Relaxed structures from a DFT study of these cases:
- Pd in place of one Si atom in the top plane of the Si-terminated TaSi2(10-12) surface
- Pd in place of one Si atom 0.4 Å below the Si-terminated TaSi2(10-12) surface
- Pd in place of one Si atom 1.9 Å below the Si-terminated TaSi2(10-12) surface
- Pd in place of one Si atom 4.2 Å below the Si-terminated TaSi2(10-12) surface

They can include metastable forms, forms that only their symmetry keeps from distorting, and reference structures, such as a clean host or a free molecule. Many lattices were held, and may come from another functional. Learned potentials proposed many of the starting structures, and made any amorphous part.

A slab (1 Pd, 51 Si and 24 Ta atoms), relaxed in rev-vdW-DF2 with the first 24 atoms held:
76
Lattice="9.6002 0 0 0 10.607 0 0 0 23.9" pbc="T T F"
Si 1.147 6.573 5.538
Si 5.947 6.573 5.538
Si 3.547 10.157 5.5
Si 8.347 10.157 5.5
Si 2.4 2.47 5.988
Si 7.2 2.47 5.988
Si 3.654 5.536 6.361
Si 8.454 5.536 6.361
Ta 1.2 9.047 6.38
Ta 6 9.047 6.38
Ta 0 1.433 6.81
Ta 4.8 1.433 6.81
Ta 1.2 4.425 7.24
Ta 6 4.425 7.24
Si 3.654 7.937 7.259
Si 8.454 7.937 7.259
Si 2.4 0.395 7.632
Si 7.2 0.395 7.632
Si 3.547 3.315 8.12
Si 8.347 3.315 8.12
Si 1.147 6.899 8.082
Si 5.947 6.899 8.082
Si 0 9.819 8.569
Si 4.8 9.819 8.569
Si 1.254 2.262 8.928
Si 6.054 2.262 8.93
Ta 3.588 5.785 8.98
Ta 8.39 5.784 8.972
Ta 2.389 8.77 9.41
Ta 7.189 8.768 9.414
Ta 3.595 1.162 9.825
Ta 8.397 1.162 9.829
Si 1.239 4.665 9.826
Si 6.045 4.668 9.824
Si 4.789 7.747 10.216
Si 9.591 7.75 10.216
Si 1.134 0.052 10.723
Si 5.936 0.051 10.722
Si 3.552 3.649 10.696
Si 8.353 3.649 10.693
Si 7.189 6.571 11.148
Si 2.38 6.57 11.162
Ta 6.001 2.537 11.55
Ta 1.206 2.536 11.55
Si 3.645 9.636 11.553
Si 8.449 9.641 11.557
Ta 0.005 5.557 11.988
Ta 4.805 5.571 11.965
Si 3.66 1.441 12.425
Si 8.462 1.444 12.427
Ta 1.184 8.523 12.409
Ta 5.976 8.512 12.411
Si 2.392 4.521 12.788
Si 7.175 4.517 12.781
Si 3.519 7.399 13.302
Si 8.333 7.422 13.272
Si 1.152 0.359 13.372
Si 5.954 0.352 13.357
Si 9.579 3.285 13.748
Si 4.805 3.285 13.786
Ta 3.561 9.872 14.127
Ta 8.352 9.884 14.14
Si 1.193 6.364 14.304
Si 6 6.432 14.305
Ta 2.387 2.31 14.495
Ta 7.186 2.307 14.479
Ta 3.583 5.225 14.923
Ta 8.404 5.252 14.893
Si 1.202 8.88 15.035
Si 5.998 8.902 15.061
Si 4.817 1.298 15.347
Si 0.058 1.33 15.389
Si 5.983 4.352 15.705
Si 3.957 7.667 15.713
Si 8.629 7.696 15.673
Pd 1.193 4.254 15.962

A slab (1 Pd, 51 Si and 24 Ta atoms), relaxed in rev-vdW-DF2 with the first 24 atoms held:
76
Lattice="9.6002 0 0 0 10.607 0 0 0 23.9" pbc="T T F"
Si 1.147 6.573 5.538
Si 5.947 6.573 5.538
Si 3.547 10.157 5.5
Si 8.347 10.157 5.5
Si 2.4 2.47 5.988
Si 7.2 2.47 5.988
Si 3.654 5.536 6.361
Si 8.454 5.536 6.361
Ta 1.2 9.047 6.38
Ta 6 9.047 6.38
Ta 0 1.433 6.81
Ta 4.8 1.433 6.81
Ta 1.2 4.425 7.24
Ta 6 4.425 7.24
Si 3.654 7.937 7.259
Si 8.454 7.937 7.259
Si 2.4 0.395 7.632
Si 7.2 0.395 7.632
Si 3.547 3.315 8.12
Si 8.347 3.315 8.12
Si 1.147 6.899 8.082
Si 5.947 6.899 8.082
Si 0 9.819 8.569
Si 4.8 9.819 8.569
Si 1.257 2.265 8.919
Si 6.053 2.266 8.927
Ta 3.587 5.79 8.983
Ta 8.389 5.787 8.973
Ta 2.39 8.768 9.413
Ta 7.191 8.768 9.412
Ta 3.6 1.168 9.824
Ta 8.398 1.162 9.835
Si 1.244 4.668 9.827
Si 6.04 4.677 9.825
Si 4.793 7.748 10.215
Si 9.598 7.748 10.228
Si 1.135 0.05 10.709
Si 5.94 0.049 10.72
Si 3.552 3.654 10.699
Si 8.337 3.651 10.681
Si 2.371 6.578 11.163
Si 7.183 6.575 11.151
Ta 1.22 2.533 11.542
Ta 6.007 2.54 11.551
Si 3.648 9.638 11.551
Si 8.447 9.629 11.558
Ta 4.791 5.574 11.97
Ta 9.596 5.557 11.967
Si 3.677 1.434 12.418
Si 8.449 1.433 12.44
Ta 1.183 8.527 12.445
Ta 5.973 8.512 12.415
Si 2.384 4.51 12.825
Si 7.164 4.525 12.78
Si 1.168 0.394 13.285
Si 3.509 7.419 13.292
Si 8.331 7.417 13.296
Si 5.948 0.368 13.366
Si 9.537 3.376 13.586
Si 4.814 3.266 13.808
Ta 3.564 9.895 14.125
Ta 8.344 9.901 14.129
Si 1.196 6.342 14.294
Si 5.99 6.424 14.313
Ta 2.428 2.275 14.488
Ta 7.214 2.315 14.506
Ta 3.627 5.266 14.915
Ta 8.374 5.268 14.905
Si 6.016 8.922 15.065
Si 1.166 9.025 15.099
Si 4.846 1.305 15.374
Si 0.245 0.925 15.492
Si 5.964 4.347 15.733
Si 3.961 7.692 15.687
Si 8.757 7.682 15.697
Pd 0.341 3.265 15.916

A slab (1 Pd, 51 Si and 24 Ta atoms), relaxed in rev-vdW-DF2 with the first 24 atoms held:
76
Lattice="9.6002 0 0 0 10.607 0 0 0 23.9" pbc="T T F"
Si 1.147 6.573 5.538
Si 5.947 6.573 5.538
Si 3.547 10.157 5.5
Si 8.347 10.157 5.5
Si 2.4 2.47 5.988
Si 7.2 2.47 5.988
Si 3.654 5.536 6.361
Si 8.454 5.536 6.361
Ta 1.2 9.047 6.38
Ta 6 9.047 6.38
Ta 0 1.433 6.81
Ta 4.8 1.433 6.81
Ta 1.2 4.425 7.24
Ta 6 4.425 7.24
Si 3.654 7.937 7.259
Si 8.454 7.937 7.259
Si 2.4 0.395 7.632
Si 7.2 0.395 7.632
Si 3.547 3.315 8.12
Si 8.347 3.315 8.12
Si 1.147 6.899 8.082
Si 5.947 6.899 8.082
Si 0 9.819 8.569
Si 4.8 9.819 8.569
Si 1.254 2.264 8.924
Si 6.053 2.263 8.929
Ta 3.589 5.79 8.976
Ta 8.386 5.789 8.974
Ta 2.393 8.767 9.415
Ta 7.193 8.765 9.414
Ta 3.601 1.166 9.823
Ta 8.399 1.162 9.829
Si 1.248 4.671 9.818
Si 6.04 4.674 9.83
Si 4.796 7.744 10.224
Si 9.595 7.75 10.231
Si 5.941 0.048 10.728
Si 1.138 0.058 10.704
Si 8.338 3.642 10.683
Si 3.553 3.656 10.691
Si 2.384 6.576 11.155
Si 7.193 6.568 11.168
Ta 1.195 2.548 11.54
Ta 6.001 2.536 11.55
Si 3.651 9.643 11.553
Si 8.444 9.643 11.556
Ta 9.591 5.535 11.959
Ta 4.796 5.559 11.998
Si 3.669 1.449 12.42
Si 8.46 1.466 12.435
Ta 1.19 8.529 12.433
Ta 5.979 8.512 12.429
Si 2.394 4.463 12.831
Si 7.191 4.51 12.791
Si 1.138 0.406 13.261
Si 3.513 7.431 13.291
Si 8.355 7.415 13.294
Si 5.95 0.364 13.376
Si 0.023 3.302 13.803
Si 4.827 3.272 13.803
Si 1.282 6.283 14.081
Ta 3.562 9.911 14.13
Ta 8.344 9.9 14.131
Si 6.04 6.407 14.32
Ta 2.4 2.25 14.49
Ta 7.21 2.298 14.502
Ta 3.679 5.276 14.884
Ta 8.385 5.257 14.909
Si 5.959 8.866 15.068
Si 1.146 9.15 15.091
Si 0.153 1.185 15.395
Si 4.84 1.335 15.377
Si 5.993 4.325 15.747
Si 3.673 7.728 15.707
Si 8.511 7.728 15.724
Pd 1.233 7.019 16.271

A slab (1 Pd, 51 Si and 24 Ta atoms), relaxed in rev-vdW-DF2 with the first 24 atoms held:
76
Lattice="9.6002 0 0 0 10.607 0 0 0 23.9" pbc="T T F"
Si 1.147 6.573 5.538
Si 5.947 6.573 5.538
Si 3.547 10.157 5.5
Si 8.347 10.157 5.5
Si 2.4 2.47 5.988
Si 7.2 2.47 5.988
Si 3.654 5.536 6.361
Si 8.454 5.536 6.361
Ta 1.2 9.047 6.38
Ta 6 9.047 6.38
Ta 0 1.433 6.81
Ta 4.8 1.433 6.81
Ta 1.2 4.425 7.24
Ta 6 4.425 7.24
Si 3.654 7.937 7.259
Si 8.454 7.937 7.259
Si 2.4 0.395 7.632
Si 7.2 0.395 7.632
Si 3.547 3.315 8.12
Si 8.347 3.315 8.12
Si 1.147 6.899 8.082
Si 5.947 6.899 8.082
Si 0 9.819 8.569
Si 4.8 9.819 8.569
Si 1.248 2.262 8.936
Si 6.055 2.265 8.927
Ta 3.587 5.787 8.976
Ta 8.387 5.788 8.977
Ta 2.39 8.765 9.411
Ta 7.187 8.77 9.407
Ta 3.594 1.163 9.821
Ta 8.4 1.166 9.834
Si 1.243 4.668 9.829
Si 6.043 4.672 9.828
Si 4.791 7.75 10.217
Si 9.593 7.745 10.219
Si 1.145 0.051 10.724
Si 5.928 0.056 10.715
Si 3.547 3.653 10.696
Si 8.35 3.658 10.699
Si 2.381 6.576 11.148
Si 7.181 6.572 11.154
Ta 6.003 2.543 11.549
Si 8.445 9.628 11.539
Ta 1.208 2.538 11.574
Si 3.644 9.64 11.55
Ta 0.009 5.57 11.974
Ta 4.805 5.569 11.973
Si 3.667 1.439 12.416
Si 8.449 1.431 12.429
Ta 1.175 8.524 12.412
Ta 5.985 8.529 12.408
Si 2.374 4.533 12.79
Si 7.183 4.515 12.792
Si 5.937 0.372 13.329
Si 3.522 7.425 13.279
Si 8.333 7.409 13.277
Si 1.131 0.364 13.375
Si 9.595 3.244 13.832
Si 4.798 3.283 13.796
Ta 3.536 9.898 14.128
Ta 8.329 9.881 14.095
Si 1.186 6.422 14.32
Si 5.979 6.426 14.294
Ta 2.42 2.324 14.454
Ta 7.183 2.301 14.485
Ta 8.398 5.238 14.931
Ta 3.6 5.26 14.911
Si 6.012 8.934 15.058
Si 1.168 9.019 15.077
Si 4.855 1.29 15.35
Pd 0.029 1.194 15.543
Si 1.181 4.309 15.723
Si 5.968 4.354 15.708
Si 3.928 7.694 15.68
Si 8.699 7.696 15.666

A slab (1 Pd, 51 Si and 24 Ta atoms), relaxed in rev-vdW-DF2 with the first 24 atoms held:
76
Lattice="9.6002 0 0 0 10.607 0 0 0 23.9" pbc="T T F"
Si 1.147 6.573 5.538
Si 5.947 6.573 5.538
Si 3.547 10.157 5.5
Si 8.347 10.157 5.5
Si 2.4 2.47 5.988
Si 7.2 2.47 5.988
Si 3.654 5.536 6.361
Si 8.454 5.536 6.361
Ta 1.2 9.047 6.38
Ta 6 9.047 6.38
Ta 0 1.433 6.81
Ta 4.8 1.433 6.81
Ta 1.2 4.425 7.24
Ta 6 4.425 7.24
Si 3.654 7.937 7.259
Si 8.454 7.937 7.259
Si 2.4 0.395 7.632
Si 7.2 0.395 7.632
Si 3.547 3.315 8.12
Si 8.347 3.315 8.12
Si 1.147 6.899 8.082
Si 5.947 6.899 8.082
Si 0 9.819 8.569
Si 4.8 9.819 8.569
Si 1.248 2.259 8.915
Si 6.05 2.266 8.935
Ta 3.595 5.786 8.981
Ta 8.384 5.788 8.975
Ta 2.388 8.767 9.41
Ta 7.185 8.773 9.405
Ta 3.593 1.163 9.826
Ta 8.402 1.165 9.831
Si 1.24 4.666 9.833
Si 6.046 4.673 9.832
Si 9.583 7.748 10.215
Si 4.79 7.751 10.217
Si 1.127 0.037 10.716
Si 5.938 0.059 10.719
Si 3.541 3.657 10.708
Si 8.373 3.654 10.7
Si 2.39 6.558 11.167
Si 7.182 6.577 11.165
Ta 1.234 2.493 11.488
Si 3.65 9.647 11.546
Ta 5.993 2.554 11.553
Si 8.441 9.655 11.557
Ta 4.81 5.567 11.979
Ta 9.598 5.607 11.974
Si 3.666 1.449 12.431
Si 8.46 1.47 12.427
Ta 1.175 8.513 12.407
Ta 5.968 8.52 12.41
Si 2.312 4.49 12.83
Si 7.248 4.493 12.827
Si 1.206 0.359 13.325
Si 5.969 0.369 13.348
Si 3.521 7.412 13.285
Si 8.311 7.425 13.316
Si 4.804 3.293 13.803
Pd 0.048 3.354 13.8
Ta 3.578 9.886 14.122
Ta 8.361 9.908 14.121
Si 1.16 6.451 14.333
Si 5.972 6.451 14.326
Ta 2.45 2.3 14.536
Ta 7.187 2.329 14.494
Ta 3.584 5.252 14.931
Ta 8.352 5.351 15.032
Si 1.214 8.903 15.044
Si 5.994 8.921 15.051
Si 0.114 1.273 15.279
Si 4.853 1.302 15.341
Si 5.959 4.381 15.722
Si 3.901 7.684 15.693
Si 8.64 7.782 15.73
Si 1.123 4.461 15.787

A slab (1 Pd, 51 Si and 24 Ta atoms), relaxed in rev-vdW-DF2 with the first 24 atoms held:
76
Lattice="9.6002 0 0 0 10.607 0 0 0 23.9" pbc="T T F"
Si 1.147 6.573 5.538
Si 5.947 6.573 5.538
Si 3.547 10.157 5.5
Si 8.347 10.157 5.5
Si 2.4 2.47 5.988
Si 7.2 2.47 5.988
Si 3.654 5.536 6.361
Si 8.454 5.536 6.361
Ta 1.2 9.047 6.38
Ta 6 9.047 6.38
Ta 0 1.433 6.81
Ta 4.8 1.433 6.81
Ta 1.2 4.425 7.24
Ta 6 4.425 7.24
Si 3.654 7.937 7.259
Si 8.454 7.937 7.259
Si 2.4 0.395 7.632
Si 7.2 0.395 7.632
Si 3.547 3.315 8.12
Si 8.347 3.315 8.12
Si 1.147 6.899 8.082
Si 5.947 6.899 8.082
Si 0 9.819 8.569
Si 4.8 9.819 8.569
Si 1.26 2.261 8.935
Si 6.047 2.264 8.936
Ta 3.586 5.785 8.971
Ta 8.394 5.793 8.977
Ta 7.165 8.754 9.34
Ta 2.385 8.785 9.408
Ta 3.603 1.165 9.823
Ta 8.397 1.195 9.801
Si 1.234 4.675 9.827
Si 6.054 4.675 9.83
Si 4.787 7.751 10.213
Si 9.564 7.795 10.244
Si 1.059 0.032 10.745
Si 3.551 3.655 10.69
Si 8.35 3.653 10.696
Si 6.027 0.027 10.764
Si 2.379 6.565 11.145
Si 7.178 6.611 11.144
Ta 5.999 2.544 11.546
Si 3.649 9.652 11.539
Ta 1.216 2.538 11.55
Pd 8.403 9.638 11.662
Ta 4.798 5.56 11.982
Ta 9.595 5.559 11.988
Si 3.657 1.437 12.421
Si 8.44 1.407 12.435
Ta 1.25 8.497 12.431
Ta 5.896 8.479 12.454
Si 2.38 4.517 12.785
Si 7.18 4.518 12.784
Si 8.338 7.52 13.198
Si 3.504 7.383 13.306
Si 6.002 0.335 13.359
Si 1.159 0.35 13.353
Si 4.802 3.282 13.79
Si 9.591 3.276 13.769
Ta 3.548 9.859 14.109
Si 1.172 6.43 14.312
Si 5.988 6.43 14.322
Ta 8.352 9.921 14.367
Ta 2.4 2.323 14.482
Ta 7.189 2.33 14.495
Ta 3.593 5.245 14.927
Ta 8.395 5.238 14.914
Si 1.19 8.878 15.062
Si 5.956 8.895 15.099
Si 0.074 1.319 15.342
Si 4.851 1.264 15.308
Si 8.553 7.655 15.643
Si 1.171 4.339 15.696
Si 5.96 4.348 15.709
Si 3.871 7.686 15.711
